a mean-field microkinetic model on rev-vdW-DF2 (worse than guessing on published processes) run on thermal ALD of ScSi on Sc/Si-terminated ScSi(010) (axes c < a < b) from Sc(acac)3, then SiH2I2, doses: 10 Pa for 2 s then 100 Pa for 10 s, with 5 s purges, acac: acetylacetonate (remark: this model missed its lab check; the model has no silicide that is richer in Si; the precursor already loosens a ligand as it lands; the model has no sink for the precursor's carbon, so any that stays limits growth; some by-products' volatility is assumed; saturation is unsure, as dense layers rebuild the surface; no growth of ScSi, with solid SiC favoured; that may be false, as this functional puts deposition too far uphill) finished: net GPC (Sc, 100 °C) = 0.00 atoms/nm², net GPC (Sc, 200 °C) = 0.00 atoms/nm², net GPC (Sc, 300 °C) = 0.00 atoms/nm², net GPC (Sc, 400 °C) = 0.00 atoms/nm²